tetragonal ordered Mg₀.₅Hg₀.₂₅Zn₀.₂₅Se(100) slab in I4̄2m, no. 121, slab thickness = 8.9 Å
functional: HSEsol
electron affinity: 4.23 eV

Ba2SrAl2As4 in C2/m, (010) surface, 4.2 Å film
functional: DFT (PBEsol)
electron affinity: 2.14 eV

trigonal KRhSe₂(101̄0) slab in P3̄m1, no. 164, slab thickness = 6.6 Å
functional: LAK
electron affinity: 4.03 eV

monoclinic Mg₃SeTe₂(010) slab in Cc, no. 9, slab thickness = 6.7 Å
functional: hybrid DFT (HSE06)
electron affinity: 2.99 eV

orthorhombic ZrTi₂SiO₈(010) slab in Cmmm, no. 65, slab thickness = 9.7 Å
functional: N12
electron affinity: 5.51 eV

monoclinic Ge₄C(110) slab in C2/m, no. 12, slab thickness = 14.4 Å
functional: DFT (PBEsol)
electron affinity: 4.36 eV

orthorhombic Al₂GeO₅(001) slab in Cmcm, no. 63, slab thickness = 9.4 Å
functional: WC
electron affinity: 4.04 eV

Ba₂OHI, thin film exposing the (100) face, roughly 12 angstroms thick, using the ordered phase's crystallographic axes, outermost barium atoms replaced by lead
functional: DFT (r2SCAN)
electron affinity: 2.12 eV

BaPdTe, thin film exposing the (110) face, thickness: approx. 11 Å, indexing: ordered cell
functional: hybrid DFT (HSE06)
electron affinity: 2.60 eV

Sb2AsSe2 in C2/m, sheet, 2 layers
functional: PBEsol+D3(BJ)
electron affinity: 3.74 eV

AsSe2 in C2, sheet, 2 layers
functional: rVV10
remark: doubtful
electron affinity: 4.06 eV

trigonal CrSCl in P3m1, no. 156, 2D sheet, 3-layer
functional: DFT (LDA)
remark: doubtful
electron affinity: 5.99 eV

Ba2TlPCl2 in P-6m2, (11-20) surface, 4.4 Å film
functional: PBE0@PBE
electron affinity: 1.89 eV

orthorhombic PbSbO₂I(100) slab in Cmcm, no. 63, slab thickness = 8.6 Å
functional: DFT (PBEsol)
electron affinity: 4.51 eV

rhombohedral PbSnSSe(101̄0) slab in R3̄m, no. 166, slab thickness = 6.0 Å
functional: WC
electron affinity: 4.07 eV

hexagonal AlB₂N₃ in P6₃/mcm, no. 193, 2D sheet, 3-layer
functional: DFT (LDA)
electron affinity: 2.41 eV

trigonal Li₂ZrF₆(112̄0) slab in P3̄1m, no. 162, slab thickness = 10.0 Å
functional: hybrid DFT (HSE06)
electron affinity: 1.67 eV

ordered MoS₁.₂₅Se₀.₅Te₀.₂₅, 2D sheet
functional: r²SCAN+rVV10
remark: doubtful
electron affinity: 3.89 eV

rhombohedral CsLiTlBi(112̄0) slab in R3m, no. 160, slab thickness = 4.9 Å
functional: DFT (r2SCAN)
electron affinity: 2.25 eV

orthorhombic Cu₂SnS₃(100) slab in Cmc2₁, no. 36, slab thickness = 17.0 Å
functional: DFT (PBEsol)
electron affinity: 4.76 eV

hexagonal Sc₂CS(112̄0) slab in P6₃/mmc, no. 194, slab thickness = 3.4 Å
functional: DFT (PBEsol)
electron affinity: 2.79 eV

MgPb6S7 in C2/m, (001) surface, 9.1 Å film
functional: LAK
electron affinity: 3.03 eV

tetragonal Mg₂La₂Sb₂N(100) slab in I4/mmm, no. 139, slab thickness = 9.1 Å
functional: r²SCAN+SOC
electron affinity: 3.27 eV

monoclinic HfMnO₄(010) slab in P2/c, no. 13, slab thickness = 15.4 Å
functional: DFT (PBEsol)
remark: not the ground state
electron affinity: 6.16 eV